| Crystal | Space group | Case | Functional | Remark | Result |
|---|---|---|---|---|---|
| trigonal ordered Si<sub>0.5</sub>Ge<sub>0.25</sub>Sn<sub>0.25</sub> | P3m1, no. 156 | - | PBE | - | D(E) averaged from about 0.4 eV below to about 0.4 eV above E<sub>F</sub> 0.094 states/eV per atom |
| WCoSi4 | P4/mmm | neutral W interstitial, 24-atom cell | WC | - | D(E) averaged from about 0.4 eV below to about 0.4 eV above E<sub>F</sub> 0.374 states/eV per atom |
| trigonal ordered Ta<sub>0.5</sub>Nb<sub>0.5</sub>C | P-3m1, no. 164 | neutral nitrogen interstitial, 32-atom cell | PBEsol | - | D(E) averaged from about 0.4 eV below to about 0.4 eV above E<sub>F</sub> 0.262 states/eV per atom |
| omega-phase titanium | - | neutral hydrogen interstitial, 36-atom cell | r2SCAN | - | D(E) averaged from about 0.4 eV below to about 0.4 eV above E<sub>F</sub> 0.979 states/eV per atom |
| ReSSe | - | sheet | WC | - | D(E) averaged from about 0.4 eV below to about 0.4 eV above E<sub>F</sub> 0.569 states/eV per atom |
| rhombohedral GeSc<sub>2</sub>Se<sub>2</sub>Te<sub>2</sub> | R3m, no. 160 | phosphorus-for-selenium substitution (3-fold site), 1 in 8 | rVV10 | - | D(E) averaged from about 0.4 eV below to about 0.4 eV above E<sub>F</sub> 0.157 states/eV per atom |
| B2 ruthenium aluminide | - | neutral missing ruthenium atom, 32-atom cell | PBE | - | D(E) averaged from about 0.4 eV below to about 0.4 eV above E<sub>F</sub> 0.737 states/eV per atom |
| rhombohedral Ti<sub>3</sub>NbC<sub>4</sub> | R-3m, no. 166 | neutral missing carbon atom (next to 6 Ti), 32-atom cell | LDA | - | D(E) averaged from about 0.4 eV below to about 0.4 eV above E<sub>F</sub> 0.278 states/eV per atom |
| pyrite-type rhodium diselenide | - | - | r2SCAN | - | D(E) averaged from about 0.4 eV below to about 0.4 eV above E<sub>F</sub> 0.669 states/eV per atom |
| tetragonal NiPtSi | I-4m2, no. 119 | neutral nickel on the silicon site, 24-atom cell | PBE | - | D(E) averaged from about 0.4 eV below to about 0.4 eV above E<sub>F</sub> 0.548 states/eV per atom |
| delafossite CoPtO<sub>2</sub> | - | copper-for-cobalt substitution, 25% Cu | PBEsol | - | D(E) averaged from about 0.4 eV below to about 0.4 eV above E<sub>F</sub> 0.443 states/eV per atom; electron spin polarization in an energy window around E<sub>F</sub> -17.42 %; maximum spin magnetic moment on a single atom 0.631 μ_B |
| rock-salt indium(III) nitride | - | neutral missing nitrogen atom, 32-atom cell | PBE+D4 | - | D(E) averaged from about 0.4 eV below to about 0.4 eV above E<sub>F</sub> 0.085 states/eV per atom |
| LaCuSi | P63/mmc | Pb substituting for Si, 1 in 8 | PBE | - | D(E) averaged from about 0.4 eV below to about 0.4 eV above E<sub>F</sub> 0.593 states/eV per atom |
| orthorhombic NbZrHfTiO<sub>8</sub> | Pmmm, no. 47 | - | PBE | doubtful | D(E) averaged from about 0.4 eV below to about 0.4 eV above E<sub>F</sub> 0.310 states/eV per atom |
| rhombohedral TaSiC<sub>2</sub> | R3m, no. 160 | boron-for-silicon substitution, 1 in 7 | PBE | doubtful | D(E) averaged from about 0.4 eV below to about 0.4 eV above E<sub>F</sub> 0.342 states/eV per atom |
| 4Hb-TaSe2 | P63/mmc | - | LDA | - | D(E) averaged from about 0.4 eV below to about 0.4 eV above E<sub>F</sub> 0.543 states/eV per atom |